Computed values

When the (010) face of orthorhombic CaGa2O4 (monocalcium gallate) (space group Pna21) is calculated with r²SCAN, the specific surface energy is 1.1 J/m^2.